crystal, space group, case, observed, theory, remark, result
C, Fd-3m, "B on C's site next to Mg on C's site, charge 0, spin 1/2, about Cs symmetry, nucleus: C with 4 C at 1.53 to 1.55 Å, 2.33 Å from the atom with the most spin", -, PBEsol on HSE06 geometries, -, isotropic ¹³C hyperfine coupling a 21.5 MHz; axial ¹³C hyperfine coupling b (A∥ = a + 2b) 4.22 MHz; net spin on the atom (in its Voronoi cell) 0.032 electrons
insertion RhCl3(g) + GeH2(g) → Rh(GeH2Cl)Cl2(g), -, -, -, ωB97X-D3(BJ), a ground state's spin is unsure, reaction entropy at 298 K and 1 bar -130.7 J/(mol K); zero-point contribution to the reaction enthalpy 15.0 kJ/mol
SiH3N(CH3)2* → SiH2N(CH3)2* + H* on Si-terminated NbSi2(10-12) with 13.7 Si/nm² preadsorbed, -, 1.53 nm² cell, -, optB88-vdW//rev-vdW-DF2, "the same calculation in rev-vdW-DF2 missed its lab check on clean surfaces' barriers; the surface itself rearranges; the layer has a lower arrangement that the search missed; the barrier may be too high, as the path starts above the reactants' lowest state", activation barrier from the adsorbed reactant 1.01 eV
MgO, -, "mercury substituting for magnesium, charge 0, atom: O with 5 Mg at 1.98 to 2.13 Å and 1 Hg at 2.28 Å, 2.3 Å from the defect", -, HSE06 ΔSCF on r2SCAN geometries, such values missed their lab check, core-level O 1s binding-energy shift (relative to the perfect crystal) -0.24 eV
AlP (space group F-43m) doped with 7.6×10²⁰ cm⁻³ Sn occupying 3.12% of the Al sublattice, -, "periodic array of neutral dopants, at the undoped r2SCAN lattice, no spin-orbit coupling", -, r2SCAN, the same calculation in HSE06 missed its lab check, calculated change in the band gap (undoped host with as many electrons in jellium) -0.011 eV; optical effective mass (undoped host with as many electrons in jellium) 0.421 m_e; unscreened plasma energy (undoped host with as many electrons in jellium) 1.58 eV
ZrSi2, No. 63, "palladium substituting for zirconium, rich limits set by the pure elements or spontaneous vacancies, ignoring other compounds", -, RPBE on r2SCAN geometries, not checked against measurements, "solution energy (Zr-rich, Pd from bulk Pd) 2.19 eV; solution energy (Si-rich, Pd from bulk Pd) 0.53 eV"
β-Ga2O3, No. 12, "defect pair of magnesium substituting for gallium and magnesium substituting for gallium, charge 0, spin 1, on the Ga site with 4 O at a mean 1.84 Å and the Ga site with 6 O at a mean 2.00 Å, about C1 symmetry, nucleus: O with 3 Ga at 1.87 to 2.02 Å, 3.96 Å from the atom with the most spin", -, r2SCAN on HSE06 geometries, -, quadrupole coupling eQVzz/h of ¹⁷O 0.68 MHz; net spin on the atom (in its Voronoi cell) 0.266 electrons
tantalum incorporated substitutionally at one lattice site 2.0 Å into ferromagnetic nickel from its (111) surface, -, -, -, rev-vdW-DF2, this method missed its lab check on pure metals, "substitution energy (Ta taken from solid Ta, Ni returned to ferromagnetic solid Ni) -1.28 eV; segregation energy (from the like site 4.0 Å deep, negative if this site is favored) -0.31 eV"
second transition state in the aqueous oxidation of the Si-H bond of SiH3-H by ClO⁻, -, "3 further explicit waters, etchant at 1 mol/L, multistep oxidation; at this point: H-O forms, Si-H breaks and O-Cl breaks", -, ωB97M-V/SMD//B3LYP-D4, -, Si-H Wiberg bond order (bond to the leaving group) 0.63; intrinsic atomic orbital charge on the central Si 0.76 e; intrinsic atomic orbital charge on the leaving H -0.12 e
bare Cu(110), -, "band of the symmetric Si-C stretch of CH3 bonded to Si (one mode per cell) at the reacting site after the step SiMe3(NMe2) → SiMe3* + NMe2*, 1.1 nm² cell", -, r2SCAN+rVV10, the product may have lower forms, mean length of the stretching bonds 1.888 Å; Cartesian force constant between the bond's two atoms (along the bond) 12.9 eV/Å²
ordered Hf0.5Zr0.5O2, No. 7, "defect pair of yttrium substituting for hafnium and a vacancy on the oxygen sublattice, an ordered alloy, in its lowest form at each charge", -, DD-r2SCAN, not checked against measurements, transition level above valence band (+1/0) 4.20 eV; pressure coefficient of the transition level's height above the valence band (+1/0) -5 meV/GPa; pressure coefficient of the transition level's depth below the conduction band (+1/0) 19 meV/GPa
(-111)-oriented monoclinic HfO2 with a bare surface, -, "band of the Mo-O stretch of O bonded to Mo (one mode per cell) at the reacting site after the step MoF6 → MoF5* + F*, 1.3 nm² cell", -, rev-vdW-DF2, "not checked against measurements; other bonds also changed, which the equation doesn't show; the product may have lower forms", "infrared intensity (per cell, field normal to the surface) 6.2 km/mol"
parallel-plate capacitor of wurtzite-type Al0.67Sc0.33N(0001) with both Pt(111) plates grounded, -, "8 cation planes thick, ordered alloy with zigzag chains of the rarer cation, fcc Pt strained to fit the film, abrupt single-domain model, with Mo in place of the metal of the electrode's first plane at its top interface, polarized away from the top interface", -, r2SCAN+rVV10, not checked against measurements; an electrode reconstructed, shift of the top interface's electron barrier from the unmodified interface's -1.08 eV
bare Ta(110), -, "band of the bend of CH bonded to two C and two Ta (mixed with the C-C stretch of CH bonded to two C and two Ta; the 3rd highest in wavenumber of 9 such; one mode per cell) at the reacting site after the step RuCp2 → Ru(C5H5)* + C5H5*, 1.2 nm² cell", -, r2SCAN+rVV10, such values missed their lab check in r2SCAN+rVV10; the product may have lower forms, harmonic wavenumber 1164 cm-1
Ni3Si, Pm-3m, -, "formation enthalpy = -35.5 kcal/mol, or -0.385 eV/atom (298 K)", PBEsol on r2SCAN geometries, -, energy of formation -0.53 eV/atom
"(Ca, Ta) co-doped monoclinic HfO2 (P21/c) with 6.25% Ca and 12.5% Ta on the cation sites", -, "stress-free, one quasi-random Hf26Ta4Ca2O64 cell", -, r2SCAN+rVV10, -, effective coordination number of Ta 6.3; mean bond length of Ta 2.032 Å; effective coordination number of Hf 6.7; mean bond length of Hf 2.124 Å; effective coordination number of Ca 6.8; mean bond length of Ca 2.284 Å
amorphous oxide of In and Zn in the atomic ratio 1:2, -, "Zn atom (bonded to 4 O; 3.46 Å from the defect) at an O vacancy (charge +2; the missing O was bonded to 4 Zn; nearest metals Zn at 2.0 Å, Zn at 2.1 Å, Zn at 2.3 Å, Zn at 2.5 Å and Zn at 3.5 Å)", -, r2SCAN, "not checked against measurements; a learned potential made the glass; includes a lasting rearrangement of the glass; without the cell's charged background, about 0.2 eV higher per unit of positive charge; with the core hole its sign may differ", initial-state Zn 1s binding-energy shift (relative to its element's mean in the defect-free film) 0.23 eV; initial-state Zn 1s binding-energy shift (relative to the same atom without the defect) -0.01 eV
zinc-blende ZnSe, F-43m, "Al on Zn's site, in its lowest form at each charge", -, DD-r2SCAN, not checked against measurements, "relaxation volume (charge +1, Fermi level at the valence band top) 3.5 Å³; relaxation volume (charge +1, Fermi level at the conduction band bottom) 14.7 Å³; slope of the formation energy with tensile biaxial strain in the (001) plane (charge +1, Fermi level at the valence band top) -12 meV/%; slope of the formation energy with tensile strain under uniaxial stress along [110] (charge +1, Fermi level at the valence band top) -6 meV/%"
HfSiO4 in the amorphous state, -, "reaction Si-O + H2S → Si-SH + H-O of one molecule with one Si-O bond, at one 1.66 Å bond picked as typical, with the attacked Si bonded to 4 O, and the leaving O to 1 Si and 2 Hf at angles of 100° and 101° to the bond", -, r2SCAN on r2SCAN+rVV10 geometries, not checked against measurements; a learned potential made the glass; the search is unsure in glasses with a metal, energy of the molecule beside the bond before it reacts (relative to the free gas and the empty glass) 0.44 eV
gas-phase dissociative electron attachment e⁻ + GeH3(NHtBu) → GeH3 + NHtBu⁻, -, -, -, CCSD(T)//ωB97X-D3(BJ), not checked against measurements, thermochemical threshold energy at 0 K 2.55 eV
gaseous Cu(nacnac)(SMe2), -, "name: (dimethyl sulfide)(N,N'-dimethyl-2,4-pentanediiminato)copper", -, r2SCAN-D4//ωB97X-D3(BJ), not checked against measurements, vertical ionization energy 6.07 eV; adiabatic ionization energy 5.97 eV
reaction Ru(C6H6)(tmm)* → Ru(cyclo[CCHCHCHCHCH])(tmm)* + H* on Ru(0001) precovered with 3.1 tmm per nm², -, "1.59 nm² cell, tmm: trimethylenemethane", -, rev-vdW-DF2, "this method missed its lab check on clean surfaces' barriers; the barrier may be too high, as the path starts above the reactants' lowest state; it binds differently on the clean surface", "energy of the transition state less that on the clean surface, both relative to the gas 2.31 eV"
crystalline GaP (F-43m) containing 6.25 Cd_Ga impurities per hundred Ga sites (1.5×10²¹ cm⁻³), -, "periodic array of neutral dopants, at the undoped r2SCAN lattice, no spin-orbit coupling", -, r2SCAN, not checked against measurements, number of free holes per dopant 1
Si dangling bond back-bonded to three O atoms near the interface of SiO2 on Si0.75Ge0.25(110) strained to Si, -, "4.3 Å into the amorphous SiO2 from interface 2, total charge 0, reaction: Si-Cl + H2O → Si-OH + HCl", -, r2SCAN + harmonic transition-state theory, "one path at one site in one model; an end point may not be fully relaxed; only H's modes are counted, with one too many at the saddle; no tunnelling; not checked against measurements", "kinetic isotope effect on the forward rate, hydrogen over deuterium (at 125 °C) 1.3; kinetic isotope effect on the forward rate, hydrogen over deuterium (at 400 °C) 1.2; kinetic isotope effect on the reverse rate, hydrogen over deuterium (at 125 °C) 0.6; kinetic isotope effect on the reverse rate, hydrogen over deuterium (at 400 °C) 0.8"
"supported Fe_4 cluster on NH2- and NH-covered β-Si3N4(10-10) (4.5 and 4.5 per nm², respectively)", -, "lowest form found, unreacted with the surface", -, HSE06+D3(BJ)//r2SCAN+rVV10, the same calculation in r2SCAN+rVV10 missed its lab check; an atom lies within the surface; rests on an intact structure that is metastable against reacting with the surface, binding energy per atom against free atoms (positive if bound) 1.77 eV; energy to split into adsorbed clusters of 2 and 2 atoms 2.49 eV
gas-phase dissociative electron attachment e⁻ + Sc(NEtMe)2(OH) → Sc(NEtMe)2 + OH⁻, -, -, -, PBE0-D3(BJ)//ωB97X-D3(BJ), not checked against measurements, thermochemical threshold energy at 0 K 3.77 eV
H3PO4-mediated Si–N bond breaking with H3O⁺ participation in the Si(NH2)3-NH2 cluster model of SiN_x in aqueous media, -, "3 further explicit waters, etchant at 1 mol/L, its parts already together, associative path", -, LC-ωPBE-D3(BJ)/SMD//B3LYP-D4, this method missed its lab check, "Gibbs energy of the reactant complex relative to the separated reactants (25 °C) -52.3 kJ/mol; Gibbs energy of the first intermediate relative to the separated reactants (adduct, 25 °C) -72.3 kJ/mol; Gibbs energy of the second transition state relative to the separated reactants (4 H transfers, 25 °C) -59.4 kJ/mol"
"loss of one H atom from adsorbed BHF2 to the Pt(111) surface, leaving BF2* and H*", -, -, -, RPBE//rev-vdW-DF2, not checked against measurements, reaction energy (each species adsorbed separately) -0.84 eV
amorphous In-Zn oxide (In:Zn = 1:1), -, "O atom (neighbours Zn at 1.98 Å (which has 5 O), In at 2.07 Å (5 O), In at 2.20 Å (6 O); 2.72 Å from the defect) at interstitial H (charge -1; as H on metal; nearest metals Zn at 1.7 Å, Zn at 1.7 Å, Zn at 2.1 Å, In at 3.4 Å and Zn at 3.5 Å)", -, r2SCAN ΔSCF, "not checked against measurements; a learned potential made the glass; usually not the lowest form at this charge; includes a lasting rearrangement of the glass; without the cell's charged background, about 0.2 eV higher per unit of positive charge", core-level O 1s binding-energy shift (relative to its element's mean in the defect-free film) -1.00 eV
PtAl2, No. 225, "potassium impurity atoms dissolved, rich limits set by the pure elements or spontaneous vacancies, ignoring other compounds", -, RPBE on r2SCAN geometries, the same calculation in r2SCAN missed its lab check; this route is in doubt, "equilibrium activation energy of diffusion by Al vacancies, from its most stable site (Pt-rich) 0.81 eV; equilibrium activation energy of diffusion by Al vacancies, from its most stable site (Al-rich) 3.10 eV"
the gas-phase dissociative ionization e⁻ + AlF3(thf) → AlF3⁺ + THF + 2 e⁻, -, thf: tetrahydrofuran, -, CCSD(T)//ωB97X-D3(BJ), not checked against measurements, thermochemical threshold energy at 0 K 16.25 eV
α-cristobalite SiO2(101) with 2.4 OSiMe3 and 2.4 OH per nm², -, "C atom (in a molecule with no bond to the surface; bonded to 4 C; one of 2 alike) of intact adsorbed 2,2,6,6-tetramethyl-3,5-heptanedione (enol), coverage 0.61 per nm²", -, PBEsol ΔSCF on r2SCAN+rVV10 geometries, not checked against measurements; one of several forms of this termination, "core-level C 1s binding-energy shift (relative to C bonded to 4 C in gaseous Hthd, a mean over 2 such atoms) -0.41 eV"